Calculated properties

| compound | space group | method | net moment [μB/atom] |
|---|---|---|---|
| Ti19C16O4 | P-3m1 | r²SCAN | 0.0 |
| CsNb3SnSb4 | P6/mmm | r²SCAN+rVV10 | 0.0 |
| BaSr3Te2Se2 | R-3m | r²SCANh | 0.0 |
| Cs2Li2SeS | P-6m2 | HSE06 | 0.0 |